Calculated properties

We ran r2SCAN on an O atom (bonded to 2 In, 1 Ga and 1 Zn; 3.04 Å from the defect) at an O vacancy (charge +2; the missing O was bonded to 2 In, 1 Ga and 1 Zn; nearest metals Ga at 2.0 Å, Zn at 2.0 Å, In at 2.2 Å, In at 2.7 Å and In at 2.8 Å) in low-density a-InGaZnO4 model with ρ = 5.53 g·cm⁻³ (remark: not checked against measurements; a learned potential made the glass; without the cell's charged background, about 0.2 eV higher per unit of positive charge; with the core hole its sign may differ) and found that its initial-state oxygen 1s core-electron binding energy minus its mean value in the film without defects is -0.20 eV and its initial-state ΔBE(O 1s) vs. the same atom without the defect is 0.52 eV.